DFT results

According to transition-state theory on HSE06-D3(BJ)//r2SCAN+rVV10, the reaction SiH2CH3* + H* → SiH2* + CH4(g) (elimination from an adsorbed fragment; the group's CH3 leaves with the other site's H) at two neighbouring atoms of a step's edge (Si-SiH2CH3 and Si-H) on otherwise H-covered Si(001)-2×1 with unrebonded SB steps (4.73 nm² cell) (remark: not checked against measurements) has a log k (base 10, s⁻¹), 400 °C of -8.3, a log k (base 10, s⁻¹), 600 °C of -3.5, a log k (base 10, s⁻¹), 800 °C of -0.4 and a log k (base 10, s⁻¹), 1000 °C of 1.6.

According to transition-state theory on RPBE//r2SCAN+rVV10, the etch step (*Si)SiF3 + *Ge-F → *Si + *Ge + SiF4(g) (SiF4 leaving, with a neighbour's F; once the site has reacted with 2 F2) on Si0.5Ge0.5(100)-2×1 capped with one F per dimer atom (at a site where one Si atom starts bonded to F at 1.56, F at 1.59, F at 1.60, Si at 2.34 Å, 1.22 nm² cell) (remark: r2SCAN+rVV10 missed its lab check on barriers; one random arrangement of the alloy) has a base-10 logarithm of the rate constant over the barrier, in s⁻¹, at 25 °C of 3.5, a base-10 logarithm of the rate constant over the barrier, in s⁻¹, at 250 °C of 7.6 and a base-10 logarithm of the rate constant over the barrier, in s⁻¹, at 600 °C of 9.8.

According to transition-state theory on r2SCAN+rVV10, the reaction O-SiMe3* + H2O → O-H* + SiMe3(OH) (inhibitor's displacement; following O-H* + SiMe3(NMe2) → O-SiMe3* + HNMe2; the grafted Si is bonded to one O of the surface) on α-cristobalite SiO2(101) with 4.9 single Si-OH groups per nm² (1.63 nm² cell) (remark: not checked against measurements) has a log10(k/s⁻¹) from the adsorbed state at 300 °C of -2.6 and a log10(k/s⁻¹) from the adsorbed state at 400 °C of -0.5.

According to transition-state theory on rev-vdW-DF2//r2SCAN+rVV10, the ligand transfer F* + AlCl(CH3)2 → CH3* + AlFCl(CH3), which hands CH3 to the added Al atom (originally bonded to 5 F) on α-AlF3(01-12) with one extra AlF3 formula unit (1.92 nm² cell) (remark: r2SCAN+rVV10 missed its lab check on barriers; a higher saddle may lie on the way; the barrier may be largely the molecule's release from another site; the products lie above the transition state) has a log10(k/s⁻¹) from the adsorbed state at 150 °C of -8.4, a log10(k/s⁻¹) from the adsorbed state at 250 °C of -4.3 and a log10(k/s⁻¹) from the adsorbed state at 350 °C of -1.5.

According to transition-state theory on RPBE//r2SCAN+rVV10, the reaction Al (second layer) + Si (top layer) → Al (top layer) + Si (second layer) (direct exchange between the top two layers; the two bonded atoms swap places directly, with no adatom or vacancy to help) on clean Si(001)-2x1 with its in-plane lattice constant changed by −1.5% (2.29 nm² cell) (remark: not checked against measurements; the reference surface relaxed to a lower form) has a log k (base 10, s⁻¹), 400 °C of 5.8, a log k (base 10, s⁻¹), 600 °C of 7.6, a log k (base 10, s⁻¹), 800 °C of 8.7 and a log k (base 10, s⁻¹), 1000 °C of 9.5.

At the transition-state theory on rev-vdW-DF2//r2SCAN+rVV10 level, the etch step (*Ge)(*GeH)2GeH + H2O(g) + H2O(g) → (*Ge)(*GeH)2Ge(OH) + H2(g) + H2O(g) (H2O replacing H, with a second H2O as the proton's relay) on H-Ge(110) surface with each top Ge atom singly terminated (1.36 nm² cell) (remark: r2SCAN+rVV10 missed its lab check on barriers) shows a log10(k/s⁻¹) for barrier crossing from the adsorbed state at 25 °C of -13.2, a log10(k/s⁻¹) for barrier crossing from the adsorbed state at 250 °C of -3.5 and a log10(k/s⁻¹) for barrier crossing from the adsorbed state at 600 °C of 1.6.

At the transition-state theory on rev-vdW-DF2//r2SCAN+rVV10 level, the reaction H* + H* → H2(g) (recombinative desorption) at neighbouring atoms of two dimers in one row (Si-H and Si-H) on H-covered Si(001)-2×1, with one C atom in the nearest like top site that isn't bonded to the site (2.36 nm² cell) (remark: r2SCAN+rVV10 missed its lab check on barriers) shows a log k (base 10, s⁻¹), 400 °C of -1.4, a log k (base 10, s⁻¹), 600 °C of 2.2, a log k (base 10, s⁻¹), 800 °C of 4.4 and a log k (base 10, s⁻¹), 1000 °C of 5.9.

At the transition-state theory on RPBE//r2SCAN+rVV10 level, the reaction O-H* + O-ZnEt* → (O)2Zn* + C2H6 (later ligand exchange; following O-H* + ZnEt2 → O-ZnEt* + C2H6; the grafted Zn is bonded to two O of the surface) on a-InGaZnO4 with 6.9 OH/nm² (1.16 nm² cell) (remark: r2SCAN+rVV10 missed its lab check on barriers; a higher saddle may lie on the way; may be largely strain; one patch of a glass that a learned potential made) shows a log k (base 10, s⁻¹), 100 °C of -9.2, a log k (base 10, s⁻¹), 200 °C of -4.6, a log k (base 10, s⁻¹), 300 °C of -1.6 and a log k (base 10, s⁻¹), 400 °C of 0.5.

At the transition-state theory on HSE06-D3(BJ)//r2SCAN+rVV10 level, the reaction N-H* + SiH(NMe2)3 → N-SiH(NMe2)2* + HNMe2 (first ligand exchange) on β-Si3N4(0001) surface with 6.0 NH2/nm² and 6.0 NH/nm² (1.50 nm² cell) (remark: r2SCAN+rVV10 missed its lab check on barriers) shows a log10(k/s⁻¹) from the adsorbed state at 100 °C of -6.3, a log10(k/s⁻¹) from the adsorbed state at 200 °C of -2.3, a log10(k/s⁻¹) from the adsorbed state at 300 °C of 0.3 and a log10(k/s⁻¹) from the adsorbed state at 400 °C of 2.1.

According to transition-state theory on HSE06-D3(BJ)//r2SCAN+rVV10 with a ωB97M-V cluster correction, the reaction Sn (second layer) + Si (top layer) → Sn (top layer) + Si (second layer) (direct exchange between the top two layers; the two bonded atoms swap places directly, with no adatom or vacancy to help) on Si(001)-(2×1):H at an in-plane strain of +1.5% (2.44 nm² cell) (remark: not checked against measurements) has a log k (base 10, s⁻¹), 400 °C of -9.3, a log k (base 10, s⁻¹), 600 °C of -3.9, a log k (base 10, s⁻¹), 800 °C of -0.5 and a log k (base 10, s⁻¹), 1000 °C of 1.9.

At the transition-state theory on r2SCAN+rVV10 level, the etch step *IrF3 + *F → IrF4(g) (the Ir is an adatom, and takes F from the terrace) on Ir(111) with 8.8 F/nm² on the terrace (1.02 nm² cell) (remark: not checked against measurements; the products lie above the transition state) shows a base-10 logarithm of the rate constant over the barrier, in s⁻¹, at 25 °C of -1.8, a base-10 logarithm of the rate constant over the barrier, in s⁻¹, at 250 °C of 4.5 and a base-10 logarithm of the rate constant over the barrier, in s⁻¹, at 600 °C of 7.8.

At the transition-state theory on rev-vdW-DF2//r2SCAN+rVV10 level, the reaction Si3H8(g) + H* → SiH3* + Si2H6(g) (exchange with a surface group; the molecule's Si atom gives one of its own H atoms to the leaving group, and takes the surface's) at a surface Si atom on H-terminated Si(001)-(2×1) with a subsurface P neighbour (one atom, just below the reaction site) (2.36 nm² cell) (remark: not checked against measurements; its electronic state is in doubt; other bonds change too) shows a log10(k/s⁻¹) from the adsorbed state at 800 °C of 7.1 and a log10(k/s⁻¹) from the adsorbed state at 1000 °C of 8.2.

According to transition-state theory on ωB97M-V//r2SCAN+rVV10, the ligand transfer F* + Si(CH3)4 → CH3* + SiF(CH3)3, which hands CH3 to a top Zr atom (originally bonded to 6 F) on beta-ZrF4 (-111) (1.80 nm² cell) (remark: r2SCAN+rVV10 missed its lab check on barriers) has a log10(k/s⁻¹) from the adsorbed state at 150 °C of -10.9, a log10(k/s⁻¹) from the adsorbed state at 250 °C of -6.6 and a log10(k/s⁻¹) from the adsorbed state at 350 °C of -3.7.

At the transition-state theory on rev-vdW-DF2//r2SCAN+rVV10 level, the ligand transfer Cl* + Sn(acac)2 → acac* + SnCl(acac), which hands acac to a top Mg atom (originally bonded to 5 Cl) on (10-14) MgCl2 surface (1.56 nm² cell) (remark: r2SCAN+rVV10 missed its lab check on barriers; a lower path may exist; the products lie above the transition state) shows a log10(k/s⁻¹) from the adsorbed state at 150 °C of 4.6, a log10(k/s⁻¹) from the adsorbed state at 250 °C of 6.1 and a log10(k/s⁻¹) from the adsorbed state at 350 °C of 7.0.

At the transition-state theory on HSE06-D3(BJ)//r2SCAN+rVV10 level, the reaction PH3(g) → PH2* + H* (dissociative adsorption; PH2 goes to the Ga atom and H to the Ge atom) at the two atoms of one dimer (bare Ge and bare Ga) on bare germanium (001) wafer surface, 2×1 reconstructed (2.56 nm² cell) (remark: r2SCAN+rVV10 missed its lab check on barriers; the adsorbed state is at another site) shows a log10(k/s⁻¹) from the adsorbed state at 300 °C of 1.6, a log10(k/s⁻¹) from the adsorbed state at 400 °C of 3.2 and a log10(k/s⁻¹) from the adsorbed state at 500 °C of 4.4.

At the transition-state theory on rev-vdW-DF2//r2SCAN+rVV10 level, the ligand transfer F* + Si(CH3)4 → CH3* + SiF(CH3)3, which hands CH3 to a top Ca atom (originally bonded to 7 F) on (111) CaF2 surface (1.52 nm² cell) (remark: r2SCAN+rVV10 missed its lab check on barriers; a lower path may exist) shows a log10(k/s⁻¹) from the adsorbed state at 150 °C of -17.3, a log10(k/s⁻¹) from the adsorbed state at 250 °C of -11.5 and a log10(k/s⁻¹) from the adsorbed state at 350 °C of -7.5.

According to transition-state theory on r2SCAN+rVV10, the reaction O-Hf(NMe2)3* → O-Hf(NMe2)(NMeCH2)* + HNMe2 (hydrogen transfer between ligands; following O-H* + Hf(NMe2)4 → O-Hf(NMe2)3* + HNMe2; the grafted Hf is bonded to two O of the surface) on monoclinic HfO2(-111) with hydroxyl coverages of 2.3 OH/nm² (terminal) and 2.3 OH/nm² (bridging) (1.31 nm² cell) (remark: not checked against measurements; the products lie above the transition state) has a log k (base 10, s⁻¹), 100 °C of -7.4, a log k (base 10, s⁻¹), 200 °C of -3.2, a log k (base 10, s⁻¹), 300 °C of -0.4 and a log k (base 10, s⁻¹), 400 °C of 1.6.

At the transition-state theory on rev-vdW-DF2//r2SCAN+rVV10 level, the reaction SiH2Cl2(g) → SiHCl2* + H* (dissociative adsorption; SiHCl2 goes to the Ge atom and H to the Si atom) at the two atoms of one dimer (bare Si and bare Ge) on clean Si0.75Ge0.25(001)-2×1, strained to the lattice of Si (−1.0%) (2.36 nm² cell) (remark: r2SCAN+rVV10 missed its lab check on barriers; one random arrangement of the alloy) shows a log10(k/s⁻¹) from the adsorbed state at 800 °C of 9.8 and a log10(k/s⁻¹) from the adsorbed state at 1000 °C of 10.1.

At the transition-state theory on r2SCAN+rVV10 level, the etch step *Al + *NH2 + HF(g) + NH3(g) → *Al-F + NH3(g) + NH3(g) (HF turning NH2 into NH3, with NH3 as the proton's relay) on AlN(0001), with NH2 on three in four of the top Al atoms and NH3 on the rest (1.00 nm² cell) (remark: not checked against measurements; the polar slab has an unscreened field) shows a log10(k/s⁻¹) for barrier crossing from the adsorbed state at 25 °C of -14.3, a log10(k/s⁻¹) for barrier crossing from the adsorbed state at 250 °C of -3.1 and a log10(k/s⁻¹) for barrier crossing from the adsorbed state at 600 °C of 2.8.

At the transition-state theory on rev-vdW-DF2//r2SCAN+rVV10 level, the reaction NH2* + H* → NH3(g) (recombinative desorption) at two neighbouring top atoms (B-NH2 and Ga-H) on H-terminated GaN(0001) apart from the reaction site (H on three top atoms in four, 1.05 nm² cell) (remark: r2SCAN+rVV10 missed its lab check on barriers; the products lie above the transition state; the reference surface relaxed to a lower form) shows a log k (base 10, s⁻¹), 700 °C of 6.7, a log k (base 10, s⁻¹), 900 °C of 7.8 and a log k (base 10, s⁻¹), 1100 °C of 8.5.

According to transition-state theory on rev-vdW-DF2//r2SCAN+rVV10, the ligand transfer O* + Htfac → O-H* + tfac* (tfac = trifluoroacetylacetonate), which hands tfac to a top Mo atom (originally bonded to 6 O) on clean (010) facet of α-MoO3 (1.29 nm² cell) (remark: not checked against measurements; a lower path may exist; the slab may be too thin) has a log10(k/s⁻¹) from the adsorbed state at 150 °C of -5.0, a log10(k/s⁻¹) from the adsorbed state at 250 °C of -1.7 and a log10(k/s⁻¹) from the adsorbed state at 350 °C of 0.5.

At the transition-state theory on r2SCAN+rVV10 level, the ligand transfer F* + Hhfac → hfac* + HF, which hands hfac to a top In atom (originally bonded to 6 F) on InF3(01-12) (1.17 nm² cell) (remark: this method missed its lab check on barriers; the products lie above the transition state) shows a log10(k/s⁻¹) from the adsorbed state at 150 °C of 7.5, a log10(k/s⁻¹) from the adsorbed state at 250 °C of 8.6 and a log10(k/s⁻¹) from the adsorbed state at 350 °C of 9.4.

According to transition-state theory on ωB97M-V//r2SCAN+rVV10, the reaction O-GaMe2* + O → O-GaMe(CH2)* + OH (hydrogen abstraction by a radical; following O-H* + GaMe3 → O-GaMe2* + CH4; the grafted Ga is bonded to one O and one OH of the surface) on hydroxyl-terminated β-Ga2O3(010), 5.8 terminal OH and 5.8 bridging OH per nm² (1.37 nm² cell) (remark: not checked against measurements; a spin crossing wasn't calculated) has a log10(k/s⁻¹) from the adsorbed state at 300 °C of 9.9 and a log10(k/s⁻¹) from the adsorbed state at 400 °C of 10.3.

At the transition-state theory on RPBE//r2SCAN+rVV10 level, the etch step *AlH + *H → AlH2(g) (the Al is an adatom, and takes H from the terrace) on Al(111) with 0.9 H/nm² on the terrace (1.10 nm² cell) (remark: not checked against measurements; the products lie above the transition state; the saddle may be that of another motion) shows a log10 of the rate constant in reciprocal seconds for surmounting the barrier from the start of the path, at 25 °C of 11.8.